{"compound": "bare Ir(111) surface", "system": "Cl atom (bonded to Si, and to Ir of the surface; one of 3 alike) of intact adsorbed SiCl4, adsorbed at an areal density of 0.98/nm²", "method": "RPBE ΔSCF on r2SCAN+rVV10 geometries", "remark": "not checked against measurements; at best metastable, as a reacted form is lower", "Cl 2p3/2 core-electron binding energy shift (ΔCEBE) relative to Cl bound to Si in an isolated SiCl₄ molecule once the adsorbate-free substrate's work function is added [eV]": -2.87}
{"compound": "bare m-HfO₂(001) surface", "system": "Cl atom (in BCl2; bonded to B, and to 2 Hf of the surface) of reacted BCl3 (split into BCl2 (on Hf and O) and Cl (on Hf)), adsorbed at an areal density of 0.95/nm²", "method": "r2SCAN ΔSCF on r2SCAN+rVV10 geometries", "remark": "not checked against measurements; the surface is metastable, as it has a lower form; other products may be lower", "Cl 2p3/2 XPS chemical shift referenced to the Cl atom bonded to B in the free BCl₃ molecule [eV]": -1.83, "initial-state contribution to the Cl 2p3/2 core-level shift relative to Cl bonded to B in gas-phase BCl₃ [eV]": -0.03, "final-state term of ΔBE(Cl 2p3/2) vs. gas-phase BCl₃ (reference Cl bonded to B) [eV]": -1.80}